Simulation summary

Within r2SCAN+SOC, the neutral point defect Ge_Sn in Ge11Sn (space group R3, no. 146) (48-atom supercell) is found to have a density of states within about 0.4 eV of the Fermi level of 0.039 states/eV per atom.